Within HSE06 + spin-orbit coupling, n-type carriers in Nb2Ru3Ge2 in R3m is found to have a max. power factor/τ (T = 300 K) of 7.3 ×10¹⁰ W/(m K² s), a max. power factor/τ (T = 600 K) of 19 ×10¹⁰ W/(m K² s) and a max. power factor/τ (T = 900 K) of 32 ×10¹⁰ W/(m K² s).
Sr3Ge2P4 in P21/c was studied in r²SCAN+rVV10, where its calculated Eg (direct) equals 1.18 eV.